At the RPBE ΔSCF on r2SCAN+rVV10 geometries level, a surface Mo atom (bonded to 10 Mo, and to O of the adsorbate; 0.1 Å above the adsorbate-free surface's top heavy atom) beside intact adsorbed SiMe3(OMe) on bare Mo(110) (coverage 0.89 per nm²) (remark: its lab check passed, but had no case like this) shows a Mo 3d5/2 core-level binding energy relative to E_F (calibrated against one experimental peak) of 227.84 eV and a Mo 3d5/2 core-level shift with respect to the substrate line of -0.06 eV.
According to optB88-vdW//rev-vdW-DF2, the bond scission of adsorbed CHCCHCO that gives CCCHCO* and H* on cobalt (0001) (remark: the same calculation in rev-vdW-DF2 missed its lab check) has a transition-state energy relative to the adsorbed reactant of 1.06 eV and an apparent activation barrier, referenced to the gas-phase reactant of -2.62 eV.
At the transition-state theory on ωB97M-V//r2SCAN+rVV10 level, the reaction O-H* + HfI4 → O-HfI3* + HI on β-Si3N4(0001) slab carrying 6.0 OH and 6.0 NH surface groups per nm² (A = 1.50 nm², P = 10 Pa) (remark: not checked against measurements; the slab has a lower form) shows an Arrhenius activation energy of the gaseous product's desorption step, 250 °C of 0.36 eV and a log10 of the first-order rate constant for desorption of the gaseous product in s⁻¹ at 250 °C of 11.2.
According to harmonic transition-state theory on optB88-vdW//rev-vdW-DF2, the reaction Ru(CH2CHCHCH2)(PhEt)* → Ru(CH2CHCHCH)(PhEt)* + H* on Ru(0001) precovered with 3.8 NH per nm² (1.59 nm² cell, PhEt: ethylbenzene) (remark: the same calculation in rev-vdW-DF2 missed its lab check on clean surfaces' barriers; may be too fast, as any rise to the separated fragments isn't counted) has a log10(k_f/s⁻¹) at 200 °C of 8.5, a log10(k_f/s⁻¹) at 300 °C of 9.2, a log10(k_f/s⁻¹) at 400 °C of 9.7 and a log10 of the probability of reaction per impinging gas molecule at 300 °C, provided the layer does not block it of 0.0.
At the r2SCAN+rVV10 level, the m-HfO2(-111)-supported Mo_5 cluster (bare support) (lowest-energy 3D or upright configuration) shows a min. d(Mo–Mo), intracluster of 2.25 Å, a shortest bond length to surface O of 2.10 Å, a net Bader charge of the cluster of 0.86 e, a net spin magnetization of the cluster by Hirshfeld partitioning of 0.1 μB and a binding energy of the cluster to the surface, relative to the free cluster in the same frozen geometry (positive if bound) of 7.74 eV.
At the transition-state theory on r2SCAN+rVV10 level, the reaction O-H* + MoCl5 → O-MoCl4* + HCl at a full inhibitor layer of aniline (bound by aniline + OH* → C6H6N* + H2O; 2.7 per nm²), less one molecule per cell, on amorphous MoO3 with 4.1 OH per nm² (a model of molybdenum's native oxide) (1.46 nm² cell, gas at 10 Pa) (remark: not checked against measurements; from a constrained structure, not a true saddle; one patch of a glass that a learned potential made; the constraint may raise the top; the separated products may be too high; with estimated vibrations) shows a common logarithm of the net per-site reaction rate in s⁻¹ at 250 °C, competition from other reactions ignored of 2.9, a common logarithm of the net per-site reaction rate in s⁻¹ at 400 °C, competition from other reactions ignored of 4.0 and a common logarithm of the net per-site reaction rate in s⁻¹ at 550 °C, competition from other reactions ignored of 3.7.
At the r2SCAN+rVV10 level, tetragonal Hf0.5Zr0.5O2 (P42/nmc) with cation sites 3.12% occupied by Si and O sites 1.56% vacant, uncompensated (fully relaxed, single Zr16Hf15SiO63 SQS) shows an average Z*_Born(Si) of 3.73 e, an average Z*_Born(Hf) of 5.34 e, an average Z*_Born(Zr) of 5.26 e and an average Z*_Born(O) of -2.67 e.
At the ωB97X-D3(BJ) level, the first-order saddle point on the gas-phase reaction path from HfCl4 + Si(OOH)(OSiH3)3 to Hf(OOSi(OSiH3)3)Cl3 + HCl (singlet path; second reactant: a molecular model of a hydroperoxide; surface modeled: silica) (remark: another of the model's groups binds in the highest saddle, which may lie too low) shows an unsigned imaginary frequency ν_i of 381 cm^-1, a Hf···O separation in the additional bonding contact between the reactants of 2.17 Å, a Hf–O Mayer BO (additional inter-reactant bond) of 0.40 and a Σq_Hirshfeld (atoms of reactant 1) of -0.02 e.
According to PBEsol on r2SCAN+rVV10 geometries, a free-standing (111) film of 5 cation layers cut from polar orthorhombic (Pca21) ZrO2 (polar axis c, in-plane lattice relaxed, with areas as cut, with 1 × (OH⁻ added on the positive face and H⁺ added on the negative face) per 46 Å² cell) (remark: not checked against measurements; sensitive to the arrangement of H) has a vacuum level offset ΔE_vac (positive polar face minus negative polar face) of -0.02 eV.
At the PBEsol level, titanium replacing tantalum at the pure edge (1/2)⟨111⟩ dislocation in Ta [Im-3m] (1/2⟨111⟩(110) slip system, dislocation line along ⟨112⟩, one defect every 8.0 Å along the dislocation) shows a nearest-neighbor distance of Ti in the bulk of 2.84 Å and a q_Löwdin(Ti), bulk of 0.39 e.
At the ωB97M-V//PBE0-D3(BJ) level, the gas-phase reaction Al(N(CH3)2)2(CH3O) → AlH(N(CH3)2)(CH3O) + CH3NCH2 (remark: not checked against measurements) shows a ΔH_r(T = 298 K) of 162.4 kJ mol⁻¹.
At the r2SCAN+rVV10 level, a surface Ti atom (bonded to 2 H and 7 Si; level with the adsorbate-free surface's top heavy atom) beside intact adsorbed trisilylamine on pristine C54 TiSi2(001) (adsorbate coverage of 0.64 per nm²) (remark: the thin slab distorts; the surface is metastable, as it has a lower form; at best metastable, as a reacted form is lower; a bond of the surface opens) shows a minimum bond distance r_min(Ti–H) of 1.89 Å, a longest Ti–H bond of 2.01 Å, a minimum bond distance r_min(Ti–Si) of 2.58 Å and a longest Ti–Si bond of 2.88 Å.
At the LDA level, Ti-site-substituted SrTiO3 in the perovskite structure (6 Hf per 8 f.u.) (single-domain crystal at 0 K modeled by one zero-stress SQS, strain held fixed, space group P21, pseudocubic lattice constants a ≤ b ≤ c) (remark: the same calculation in r2SCAN+rVV10 missed its lab check; the cell is polar, so this may be a frozen ferroelectric's response; omits the quantum motion that keeps real SrTiO3 non-polar) shows a ⟨ε_s⟩ of 38.2, a total (electronic + ionic) dielectric constant along a of 44.0, a b-axis static dielectric constant of 39.3 and a static permittivity ε_c of 31.3.
At the LAK on r2SCAN geometries level, an O atom (bonded to 4 In; 3.31 Å from the defect) at interstitial H (charge -1; as a hydroxyl; nearest metals In at 2.3 Å, In at 2.6 Å, In at 2.7 Å, In at 2.8 Å and In at 3.0 Å) in amorphous form of In2O3 (remark: such values missed their lab check; a learned potential made the glass; it may ionize in a larger cell; metals trap two of the electrons, and in HSE06 such forms are almost never as stable as charge +1; includes a lasting rearrangement of the glass) shows a ¹⁷O quadrupolar coupling constant C_Q of -1.15 MHz.
At the ωB97M-V//ωB97X-D3(BJ) level, the reaction SnH(g) + e⁻ → Sn⁺(g) + H⁻(g) + e⁻ (remark: not checked against measurements) shows a 0 K thermochemical threshold energy of 8.83 eV.
At the HSE06 on r2SCAN geometries level, an In atom (bonded to 6 O at 2.13 to 2.53 Å) in In-Ga-Zn oxide (amorphous, 4:2:3 metal atomic ratio) (quenched, defect-free, sample ID 3) (remark: such values missed their lab check, which had only other elements; a learned potential made the glass) shows a ¹¹⁵In quadrupole coupling C_Q (eQV_zz/h) of -183 MHz.
At the ωB97M-V//ωB97X-D3(BJ) level, the gas-phase dissociation Ir(hfac)(C2H4)2⁺ → Ir(C2H4)2⁺ + hfac (hfac: hexafluoroacetylacetonato) (remark: not checked against measurements; a ground state's spin is unsure) shows a reaction energy for dissociation at 0 K of 3.94 eV.
According to PBEsol, Sr-doped wurtzite Zn0.67Mg0.33O with Sr on 8.33% of cation sites (zero stress, one Zn28Mg16Sr4O48 special quasirandom structure (SQS), single-domain) (remark: not checked against measurements) has an elastic stiffness coefficient c11 (Voigt notation) of 173 GPa, an elastic stiffness coefficient c12 (Voigt notation) of 105 GPa, an elastic stiffness coefficient c13 (Voigt notation) of 93 GPa, an elastic stiffness coefficient c33 (Voigt notation) of 159 GPa and an elastic stiffness coefficient c44 (Voigt notation) of 37 GPa.
According to r2SCAN+rVV10, the reaction [C5H4N]* + MoO2Cl2 → Cl* + [C5H4N]MoO2Cl* at a full inhibitor layer of pyridine (bound by pyridine → C5H4N* + ½ H2; 4.7 per nm²), less one molecule per cell, on clean tungsten (110) surface (lateral cell area: 1.48 nm²) (remark: not checked against measurements) has a ΔE, separated reactants → adsorbed products of -2.78 eV.
At the RPBE on rescaled r2SCAN geometries level, one B atom captured by the Ni monovacancy in Ni3Si [Pm-3m] (B coordinated by 8 Ni and 4 Si, vacancy formation energy included, B from B2H6 releasing H2, removed Ni referenced to elemental Ni) (remark: not checked against measurements) shows a solution energy E_sol excluding zero-point energy of 1.19 eV and a heat of solution with the ZPE correction calculated in r2SCAN of 0.81 eV.
According to PBEsol (partly with r2SCAN force constants) + T-matrix and Boltzmann transport, Sb at the B position in zinc-blende BP [F-43m] (charge state +1, 1 unpaired electron, free-carrier scattering neglected) (remark: the same calculation in r2SCAN missed its lab check on dopants that give free carriers; leaves out scattering by the defect's spin or reorientation; from a small supercell, whose images affect the defect strongly) has a threshold defect concentration (10% decrease in lattice thermal conductivity κ_lat, 300 K) of 1.6e+18 per cm³ and a threshold defect concentration (50% decrease in lattice thermal conductivity κ_lat, 300 K) of 2.7e+19 per cm³.
At the RPBE//rev-vdW-DF2 level, the bond-breaking step that turns adsorbed CH3CH2CH3 into adsorbed CH3CH2CH2 plus hydrogen adatom on N/Ti-terminated TiN(100) (remark: the reactant is unbound in this method, so this means little) shows a transition-state energy relative to the adsorbed reactant of 1.77 eV.
At the PBEsol (partly with r2SCAN force constants) + T-matrix and Boltzmann transport level, Hf at the Al position in zinc-blende AlAs [F-43m] (+1 charge state, 1 × 10²⁰ defects per cm³, excluding phonon scattering by free carriers) (remark: the same calculation in r2SCAN missed its lab check on dopants that give free carriers; the defect's scattering is probably a little low) shows a reduction in lattice thermal conductivity at 300 K of 68 % and an excess thermal resistivity at 300 K of 30 m K/kW.
At the ωB97M-V/SMD//B3LYP-D4 level, the third transition state in the aqueous cleavage of the Si-N bond of Si(NH2)2F-NHSiH3 (a cluster model of silicon nitride) by water (no further explicit waters, etchant at 1 mol/L, associative path; at this point: Si-N breaks) shows a Wiberg bond index of the Si–N bond to the leaving group of 0.19, a partial charge on the central Si from IAO population analysis of 1.80 e and a charge of the departing N atom in the intrinsic atomic orbital basis of -0.97 e.